Relaxed structures from a DFT study of AlH2(N(CH3)3) adsorbed on Al/Cu-terminated η2-CuAl(001) (axes b < c < a)

They can include metastable forms and reference structures, such as a clean host or a free molecule. Learned potentials proposed many of the starting structures, and made any amorphous part.

A slab (Al61C3Cu55H11N), relaxed in rev-vdW-DF2 with the first 80 atoms held:
131
Lattice="11.861 0 0 -5.7262 10.3872 0 0 0 30" pbc="T T F"
Al 3.222 1.439 6
Cu 5.719 1.651 6.026
Al -0.295 3.516 6
Cu 2.202 3.728 6.026
Al 8.048 5.594 6
Cu -1.315 5.806 6.026
Al 4.531 7.671 6
Cu 7.028 7.883 6.026
Al 1.013 9.749 6
Cu 3.511 9.961 6.026
Al 8.217 1.863 6.053
Al 4.699 3.94 6.053
Al 1.182 6.018 6.053
Al -2.335 8.095 6.053
Al 6.008 10.173 6.053
Cu 1.074 1.818 7.314
Cu 9.417 3.895 7.314
Cu 5.9 5.973 7.314
Cu 2.382 8.05 7.314
Cu -1.135 10.128 7.314
Cu 10.333 1.429 7.399
Cu 6.815 3.507 7.399
Cu 3.298 5.584 7.399
Cu -0.219 7.662 7.399
Cu -3.737 9.739 7.399
Al 5.745 1.694 8.638
Al 2.228 3.772 8.638
Al -1.29 5.849 8.638
Al 7.054 7.926 8.638
Al 3.536 10.004 8.638
Al 2.954 0.985 8.86
Al -0.563 3.063 8.86
Al 7.78 5.14 8.86
Al 4.263 7.217 8.86
Al 0.745 9.295 8.86
Al 0.163 0.276 9.083
Al 8.507 2.353 9.083
Al 4.989 4.431 9.083
Al 1.472 6.508 9.083
Al -2.046 8.586 9.083
Cu 7.436 0.541 10.321
Cu 3.919 2.618 10.321
Cu 0.401 4.696 10.321
Cu -3.116 6.773 10.321
Cu 5.227 8.851 10.321
Cu 4.834 0.152 10.406
Cu 1.317 2.229 10.406
Cu -2.201 4.307 10.406
Cu 6.143 6.384 10.406
Cu 2.625 8.462 10.406
Al 9.552 0.107 11.668
Cu 0.189 0.319 11.694
Al 2.686 0.531 11.72
Al 6.035 2.185 11.668
Cu 8.532 2.397 11.694
Al -0.832 2.608 11.72
Al 2.517 4.262 11.668
Cu 5.015 4.474 11.694
Al 7.512 4.686 11.72
Al -1 6.34 11.668
Cu 1.497 6.551 11.694
Al 3.995 6.763 11.72
Al -4.518 8.417 11.668
Cu -2.02 8.629 11.694
Al 0.477 8.841 11.72
Cu 7.404 0.486 12.982
Cu 3.886 2.564 12.982
Cu 0.369 4.641 12.982
Cu -3.148 6.718 12.982
Cu 5.195 8.796 12.982
Cu 4.802 0.097 13.067
Cu 1.284 2.175 13.067
Cu -2.233 4.252 13.067
Cu 6.111 6.33 13.067
Cu 2.593 8.407 13.067
Al 0.214 0.362 14.305
Al 8.557 2.44 14.305
Al 5.04 4.517 14.305
Al 1.523 6.595 14.305
Al -1.995 8.672 14.305
Al 5.791 1.763 14.525
Al -1.269 5.928 14.521
Al 7.091 7.996 14.519
Al 3.569 10.063 14.544
Al 2.257 3.809 14.566
Al 3.007 1.008 14.743
Al 7.779 5.194 14.744
Al 4.292 7.264 14.745
Al -0.524 3.095 14.756
Al 0.77 9.345 14.75
Cu 10.25 1.294 16.077
Cu 6.737 3.362 16.077
Cu 0.62 5.129 16.089
Cu 3.196 5.458 16.057
Cu -0.282 7.507 16.067
Cu -3.819 9.591 16.062
Cu 7.704 0.979 16.192
Cu 4.184 3.041 16.162
Cu -2.872 7.207 16.163
Cu 5.478 9.288 16.179
Al 0.605 1.008 17.101
Al 5.379 5.133 17.131
Al -1.62 9.267 17.135
Al 8.943 3.088 17.167
Cu 4.344 7.362 17.246
Cu 3.058 1.106 17.253
Al 5.515 1.291 17.302
Cu -0.463 3.228 17.283
Cu 7.833 5.29 17.256
Al 6.814 7.532 17.299
Cu 0.835 9.437 17.25
Al 3.286 9.576 17.306
Al 2.082 3.363 17.404
Al -1.591 5.523 17.396
Al 1.857 7.154 17.351
Al 0.599 5.006 18.79
H -0.929 5.888 18.972
H 1.489 6.466 18.956
H -0.084 2.67 20.574
H 2.244 3.35 20.702
H -1.381 3.871 20.817
N 0.585 4.659 20.852
H 2.659 5.058 21.018
C -0.376 3.565 21.139
C 1.953 4.252 21.259
H -0.822 6.182 21.276
H 0.886 6.697 21.334
C 0.189 5.886 21.583
H -0.383 3.342 22.22
H 1.978 4.048 22.343
H 0.209 5.703 22.671

A slab (Al61C3Cu55H11N), relaxed in rev-vdW-DF2 with the first 80 atoms held:
131
Lattice="11.861 0 0 -5.7262 10.3872 0 0 0 30" pbc="T T F"
Al 3.222 1.439 6
Cu 5.719 1.651 6.026
Al -0.295 3.516 6
Cu 2.202 3.728 6.026
Al 8.048 5.594 6
Cu -1.315 5.806 6.026
Al 4.531 7.671 6
Cu 7.028 7.883 6.026
Al 1.013 9.749 6
Cu 3.511 9.961 6.026
Al 8.217 1.863 6.053
Al 4.699 3.94 6.053
Al 1.182 6.018 6.053
Al -2.335 8.095 6.053
Al 6.008 10.173 6.053
Cu 1.074 1.818 7.314
Cu 9.417 3.895 7.314
Cu 5.9 5.973 7.314
Cu 2.382 8.05 7.314
Cu -1.135 10.128 7.314
Cu 10.333 1.429 7.399
Cu 6.815 3.507 7.399
Cu 3.298 5.584 7.399
Cu -0.219 7.662 7.399
Cu -3.737 9.739 7.399
Al 5.745 1.694 8.638
Al 2.228 3.772 8.638
Al -1.29 5.849 8.638
Al 7.054 7.926 8.638
Al 3.536 10.004 8.638
Al 2.954 0.985 8.86
Al -0.563 3.063 8.86
Al 7.78 5.14 8.86
Al 4.263 7.217 8.86
Al 0.745 9.295 8.86
Al 0.163 0.276 9.083
Al 8.507 2.353 9.083
Al 4.989 4.431 9.083
Al 1.472 6.508 9.083
Al -2.046 8.586 9.083
Cu 7.436 0.541 10.321
Cu 3.919 2.618 10.321
Cu 0.401 4.696 10.321
Cu -3.116 6.773 10.321
Cu 5.227 8.851 10.321
Cu 4.834 0.152 10.406
Cu 1.317 2.229 10.406
Cu -2.201 4.307 10.406
Cu 6.143 6.384 10.406
Cu 2.625 8.462 10.406
Al 9.552 0.107 11.668
Cu 0.189 0.319 11.694
Al 2.686 0.531 11.72
Al 6.035 2.185 11.668
Cu 8.532 2.397 11.694
Al -0.832 2.608 11.72
Al 2.517 4.262 11.668
Cu 5.015 4.474 11.694
Al 7.512 4.686 11.72
Al -1 6.34 11.668
Cu 1.497 6.551 11.694
Al 3.995 6.763 11.72
Al -4.518 8.417 11.668
Cu -2.02 8.629 11.694
Al 0.477 8.841 11.72
Cu 7.404 0.486 12.982
Cu 3.886 2.564 12.982
Cu 0.369 4.641 12.982
Cu -3.148 6.718 12.982
Cu 5.195 8.796 12.982
Cu 4.802 0.097 13.067
Cu 1.284 2.175 13.067
Cu -2.233 4.252 13.067
Cu 6.111 6.33 13.067
Cu 2.593 8.407 13.067
Al 0.214 0.362 14.305
Al 8.557 2.44 14.305
Al 5.04 4.517 14.305
Al 1.523 6.595 14.305
Al -1.995 8.672 14.305
Al 5.773 1.767 14.521
Al 2.27 3.831 14.529
Al -1.256 5.919 14.524
Al 7.103 7.987 14.521
Al 3.539 10.01 14.612
Al 2.982 1.032 14.743
Al 7.809 5.187 14.744
Al 4.315 7.224 14.736
Al 0.725 9.345 14.737
Al -0.534 3.113 14.754
Cu 7.68 0.949 16.08
Cu 10.252 1.296 16.058
Cu 6.734 3.368 16.061
Cu 3.197 5.441 16.075
Cu -0.297 7.504 16.074
Cu 5.465 9.262 16.078
Cu -3.819 9.601 16.06
Cu 4.172 3.059 16.173
Cu 0.64 5.1 16.174
Cu -2.856 7.209 16.171
Al 5.404 5.154 17.107
Al 1.914 7.259 17.119
Al -1.614 9.298 17.107
Cu 3.077 1.13 17.244
Cu 7.846 5.317 17.247
Cu 4.353 7.382 17.235
Cu 0.844 9.454 17.236
Al 0.614 0.877 17.34
Al 5.553 1.318 17.307
Al 8.811 3.034 17.347
Cu -0.504 3.16 17.284
Al 1.957 3.32 17.288
Al -1.56 5.391 17.269
Al 6.816 7.577 17.306
Al 3.34 9.672 17.576
Al 10.234 1.253 18.764
H -0.018 0.424 18.871
H 8.726 2.284 18.894
H -0.665 3.777 20.361
H 9.428 3.636 20.553
H 0.758 1.849 20.714
N 10.502 1.819 20.773
C -1.464 3.292 20.938
H 8.444 1.491 21.146
H 0.046 0.284 21.188
C -0.043 1.373 21.294
H 9.493 0.073 21.426
C 9.414 1.162 21.541
H -1.373 3.554 22.006
H 0.049 1.653 22.357
H 9.49 1.431 22.609

A slab (Al61C3Cu55H11N), relaxed in rev-vdW-DF2 with the first 80 atoms held:
131
Lattice="11.861 0 0 -5.7262 10.3872 0 0 0 30" pbc="T T F"
Al 3.222 1.439 6
Cu 5.719 1.651 6.026
Al -0.295 3.516 6
Cu 2.202 3.728 6.026
Al 8.048 5.594 6
Cu -1.315 5.806 6.026
Al 4.531 7.671 6
Cu 7.028 7.883 6.026
Al 1.013 9.749 6
Cu 3.511 9.961 6.026
Al 8.217 1.863 6.053
Al 4.699 3.94 6.053
Al 1.182 6.018 6.053
Al -2.335 8.095 6.053
Al 6.008 10.173 6.053
Cu 1.074 1.818 7.314
Cu 9.417 3.895 7.314
Cu 5.9 5.973 7.314
Cu 2.382 8.05 7.314
Cu -1.135 10.128 7.314
Cu 10.333 1.429 7.399
Cu 6.815 3.507 7.399
Cu 3.298 5.584 7.399
Cu -0.219 7.662 7.399
Cu -3.737 9.739 7.399
Al 5.745 1.694 8.638
Al 2.228 3.772 8.638
Al -1.29 5.849 8.638
Al 7.054 7.926 8.638
Al 3.536 10.004 8.638
Al 2.954 0.985 8.86
Al -0.563 3.063 8.86
Al 7.78 5.14 8.86
Al 4.263 7.217 8.86
Al 0.745 9.295 8.86
Al 0.163 0.276 9.083
Al 8.507 2.353 9.083
Al 4.989 4.431 9.083
Al 1.472 6.508 9.083
Al -2.046 8.586 9.083
Cu 7.436 0.541 10.321
Cu 3.919 2.618 10.321
Cu 0.401 4.696 10.321
Cu -3.116 6.773 10.321
Cu 5.227 8.851 10.321
Cu 4.834 0.152 10.406
Cu 1.317 2.229 10.406
Cu -2.201 4.307 10.406
Cu 6.143 6.384 10.406
Cu 2.625 8.462 10.406
Al 9.552 0.107 11.668
Cu 0.189 0.319 11.694
Al 2.686 0.531 11.72
Al 6.035 2.185 11.668
Cu 8.532 2.397 11.694
Al -0.832 2.608 11.72
Al 2.517 4.262 11.668
Cu 5.015 4.474 11.694
Al 7.512 4.686 11.72
Al -1 6.34 11.668
Cu 1.497 6.551 11.694
Al 3.995 6.763 11.72
Al -4.518 8.417 11.668
Cu -2.02 8.629 11.694
Al 0.477 8.841 11.72
Cu 7.404 0.486 12.982
Cu 3.886 2.564 12.982
Cu 0.369 4.641 12.982
Cu -3.148 6.718 12.982
Cu 5.195 8.796 12.982
Cu 4.802 0.097 13.067
Cu 1.284 2.175 13.067
Cu -2.233 4.252 13.067
Cu 6.111 6.33 13.067
Cu 2.593 8.407 13.067
Al 0.214 0.362 14.305
Al 8.557 2.44 14.305
Al 5.04 4.517 14.305
Al 1.523 6.595 14.305
Al -1.995 8.672 14.305
Al 5.791 1.762 14.525
Al -1.269 5.927 14.521
Al 7.091 7.996 14.519
Al 3.57 10.063 14.544
Al 2.257 3.809 14.566
Al 3.007 1.007 14.743
Al 7.779 5.194 14.744
Al 4.292 7.264 14.745
Al -0.524 3.095 14.756
Al 0.77 9.345 14.751
Cu 10.249 1.294 16.077
Cu 6.736 3.362 16.076
Cu 0.62 5.129 16.088
Cu 3.195 5.458 16.057
Cu -0.282 7.507 16.066
Cu -3.82 9.591 16.062
Cu 7.704 0.978 16.192
Cu 4.184 3.041 16.161
Cu -2.873 7.207 16.162
Cu 5.477 9.288 16.18
Al 0.605 1.009 17.103
Al 5.378 5.132 17.131
Al -1.621 9.267 17.134
Al 8.942 3.089 17.164
Cu 4.342 7.362 17.246
Cu 3.057 1.106 17.253
Al 5.514 1.29 17.302
Cu -0.463 3.229 17.282
Cu 7.832 5.29 17.256
Al 6.813 7.532 17.299
Cu 0.835 9.435 17.252
Al 3.285 9.575 17.305
Al 2.084 3.366 17.407
Al -1.592 5.525 17.394
Al 1.855 7.149 17.355
Al 0.588 4.996 18.794
H -0.932 5.899 18.967
H 1.488 6.449 18.961
H -0.462 2.761 20.522
H 1.942 3.079 20.713
H -1.566 4.14 20.772
N 0.495 4.621 20.849
C -0.624 3.681 21.101
H 2.602 4.699 21.061
C 1.776 4.007 21.277
H -0.671 6.338 21.257
H 1.093 6.581 21.384
C 0.27 5.885 21.592
H -0.683 3.442 22.177
H 1.747 3.79 22.358
H 0.221 5.683 22.676

A slab (Al61C3Cu55H11N), relaxed in rev-vdW-DF2 with the first 80 atoms held:
131
Lattice="11.861 0 0 -5.7262 10.3872 0 0 0 30" pbc="T T F"
Al 3.222 1.439 6
Cu 5.719 1.651 6.026
Al -0.295 3.516 6
Cu 2.202 3.728 6.026
Al 8.048 5.594 6
Cu -1.315 5.806 6.026
Al 4.531 7.671 6
Cu 7.028 7.883 6.026
Al 1.013 9.749 6
Cu 3.511 9.961 6.026
Al 8.217 1.863 6.053
Al 4.699 3.94 6.053
Al 1.182 6.018 6.053
Al -2.335 8.095 6.053
Al 6.008 10.173 6.053
Cu 1.074 1.818 7.314
Cu 9.417 3.895 7.314
Cu 5.9 5.973 7.314
Cu 2.382 8.05 7.314
Cu -1.135 10.128 7.314
Cu 10.333 1.429 7.399
Cu 6.815 3.507 7.399
Cu 3.298 5.584 7.399
Cu -0.219 7.662 7.399
Cu -3.737 9.739 7.399
Al 5.745 1.694 8.638
Al 2.228 3.772 8.638
Al -1.29 5.849 8.638
Al 7.054 7.926 8.638
Al 3.536 10.004 8.638
Al 2.954 0.985 8.86
Al -0.563 3.063 8.86
Al 7.78 5.14 8.86
Al 4.263 7.217 8.86
Al 0.745 9.295 8.86
Al 0.163 0.276 9.083
Al 8.507 2.353 9.083
Al 4.989 4.431 9.083
Al 1.472 6.508 9.083
Al -2.046 8.586 9.083
Cu 7.436 0.541 10.321
Cu 3.919 2.618 10.321
Cu 0.401 4.696 10.321
Cu -3.116 6.773 10.321
Cu 5.227 8.851 10.321
Cu 4.834 0.152 10.406
Cu 1.317 2.229 10.406
Cu -2.201 4.307 10.406
Cu 6.143 6.384 10.406
Cu 2.625 8.462 10.406
Al 9.552 0.107 11.668
Cu 0.189 0.319 11.694
Al 2.686 0.531 11.72
Al 6.035 2.185 11.668
Cu 8.532 2.397 11.694
Al -0.832 2.608 11.72
Al 2.517 4.262 11.668
Cu 5.015 4.474 11.694
Al 7.512 4.686 11.72
Al -1 6.34 11.668
Cu 1.497 6.551 11.694
Al 3.995 6.763 11.72
Al -4.518 8.417 11.668
Cu -2.02 8.629 11.694
Al 0.477 8.841 11.72
Cu 7.404 0.486 12.982
Cu 3.886 2.564 12.982
Cu 0.369 4.641 12.982
Cu -3.148 6.718 12.982
Cu 5.195 8.796 12.982
Cu 4.802 0.097 13.067
Cu 1.284 2.175 13.067
Cu -2.233 4.252 13.067
Cu 6.111 6.33 13.067
Cu 2.593 8.407 13.067
Al 0.214 0.362 14.305
Al 8.557 2.44 14.305
Al 5.04 4.517 14.305
Al 1.523 6.595 14.305
Al -1.995 8.672 14.305
Al 2.256 3.844 14.521
Al -1.248 5.909 14.529
Al 7.088 7.996 14.524
Al 3.586 10.064 14.521
Al 5.748 1.7 14.613
Al 2.934 1.035 14.737
Al -0.535 3.109 14.743
Al 4.291 7.265 14.744
Al 0.798 9.301 14.736
Al 7.81 5.191 14.754
Cu 7.674 0.952 16.078
Cu 10.251 1.291 16.06
Cu 4.163 3.027 16.081
Cu 6.734 3.374 16.059
Cu 3.217 5.445 16.061
Cu -0.32 7.519 16.074
Cu -3.814 9.582 16.074
Cu 0.655 5.136 16.173
Cu -2.877 7.178 16.174
Cu 5.488 9.286 16.171
Al 0.595 0.988 17.107
Al 1.887 7.231 17.107
Al -1.603 9.336 17.118
Cu 3.053 1.144 17.236
Cu -0.44 3.208 17.244
Cu 4.329 7.395 17.247
Cu 0.836 9.459 17.235
Al 8.958 2.955 17.339
Al 2.036 3.396 17.308
Al 5.294 5.112 17.348
Cu 7.84 5.238 17.284
Al -1.559 5.398 17.288
Al 6.785 7.468 17.27
Al 3.299 9.655 17.306
Al 5.549 1.362 17.576
Al 6.717 3.33 18.765
H 8.327 2.502 18.87
H 5.211 4.363 18.896
H 7.699 5.843 20.367
H 5.93 5.718 20.554
H 9.103 3.902 20.723
N 6.986 3.892 20.775
C 6.894 5.365 20.941
H 4.924 3.582 21.143
H 8.375 2.343 21.19
C 8.296 3.432 21.299
H 5.959 2.154 21.422
C 5.89 3.244 21.54
H 6.985 5.626 22.01
H 8.387 3.708 22.363
H 5.967 3.51 22.608

A slab (Al61C3Cu55H11N), relaxed in rev-vdW-DF2 with the first 80 atoms held:
131
Lattice="11.861 0 0 -5.7262 10.3872 0 0 0 30" pbc="T T F"
Al 3.222 1.439 6
Cu 5.719 1.651 6.026
Al -0.295 3.516 6
Cu 2.202 3.728 6.026
Al 8.048 5.594 6
Cu -1.315 5.806 6.026
Al 4.531 7.671 6
Cu 7.028 7.883 6.026
Al 1.013 9.749 6
Cu 3.511 9.961 6.026
Al 8.217 1.863 6.053
Al 4.699 3.94 6.053
Al 1.182 6.018 6.053
Al -2.335 8.095 6.053
Al 6.008 10.173 6.053
Cu 1.074 1.818 7.314
Cu 9.417 3.895 7.314
Cu 5.9 5.973 7.314
Cu 2.382 8.05 7.314
Cu -1.135 10.128 7.314
Cu 10.333 1.429 7.399
Cu 6.815 3.507 7.399
Cu 3.298 5.584 7.399
Cu -0.219 7.662 7.399
Cu -3.737 9.739 7.399
Al 5.745 1.694 8.638
Al 2.228 3.772 8.638
Al -1.29 5.849 8.638
Al 7.054 7.926 8.638
Al 3.536 10.004 8.638
Al 2.954 0.985 8.86
Al -0.563 3.063 8.86
Al 7.78 5.14 8.86
Al 4.263 7.217 8.86
Al 0.745 9.295 8.86
Al 0.163 0.276 9.083
Al 8.507 2.353 9.083
Al 4.989 4.431 9.083
Al 1.472 6.508 9.083
Al -2.046 8.586 9.083
Cu 7.436 0.541 10.321
Cu 3.919 2.618 10.321
Cu 0.401 4.696 10.321
Cu -3.116 6.773 10.321
Cu 5.227 8.851 10.321
Cu 4.834 0.152 10.406
Cu 1.317 2.229 10.406
Cu -2.201 4.307 10.406
Cu 6.143 6.384 10.406
Cu 2.625 8.462 10.406
Al 9.552 0.107 11.668
Cu 0.189 0.319 11.694
Al 2.686 0.531 11.72
Al 6.035 2.185 11.668
Cu 8.532 2.397 11.694
Al -0.832 2.608 11.72
Al 2.517 4.262 11.668
Cu 5.015 4.474 11.694
Al 7.512 4.686 11.72
Al -1 6.34 11.668
Cu 1.497 6.551 11.694
Al 3.995 6.763 11.72
Al -4.518 8.417 11.668
Cu -2.02 8.629 11.694
Al 0.477 8.841 11.72
Cu 7.404 0.486 12.982
Cu 3.886 2.564 12.982
Cu 0.369 4.641 12.982
Cu -3.148 6.718 12.982
Cu 5.195 8.796 12.982
Cu 4.802 0.097 13.067
Cu 1.284 2.175 13.067
Cu -2.233 4.252 13.067
Cu 6.111 6.33 13.067
Cu 2.593 8.407 13.067
Al 0.214 0.362 14.305
Al 8.557 2.44 14.305
Al 5.04 4.517 14.305
Al 1.523 6.595 14.305
Al -1.995 8.672 14.305
Al 5.803 1.751 14.521
Al -1.252 5.922 14.525
Al 7.09 7.984 14.544
Al 3.579 10.07 14.519
Al 2.246 3.814 14.567
Al -0.57 3.12 14.743
Al 4.29 7.266 14.745
Al 0.793 9.32 14.744
Al 2.964 1.035 14.755
Al 7.813 5.186 14.751
Cu 10.243 1.285 16.062
Cu 4.192 3.019 16.088
Cu 6.71 3.378 16.066
Cu 3.238 5.433 16.057
Cu -0.308 7.522 16.076
Cu -3.815 9.601 16.077
Cu 7.699 0.963 16.162
Cu 0.643 5.132 16.161
Cu -2.862 7.219 16.192
Cu 5.49 9.281 16.18
Al 0.592 1.017 17.102
Al 8.898 3.054 17.134
Al 1.898 7.188 17.132
Cu 4.35 7.357 17.246
Al -1.612 9.323 17.164
Cu 3.051 1.153 17.281
Cu -0.507 3.212 17.253
Cu 7.86 5.286 17.252
Al -1.532 5.452 17.301
Al 6.8 7.499 17.305
Cu 0.852 9.413 17.256
Al 3.306 9.603 17.299
Al 5.607 1.273 17.393
Al 1.941 3.451 17.409
Al 5.365 5.075 17.356
Al 4.091 2.926 18.795
H 5.615 2.031 18.967
H 4.93 4.417 18.963
H 2.619 0.941 20.52
H 1.766 3.21 20.717
H 4.356 0.617 20.765
N 3.808 2.661 20.85
C 3.507 1.23 21.098
H 2.883 4.555 21.07
H 5.872 2.441 21.256
C 2.663 3.499 21.282
H 5.255 4.111 21.387
C 5.029 3.057 21.593
H 3.327 1.062 22.174
H 2.485 3.367 22.363
H 4.875 2.916 22.677
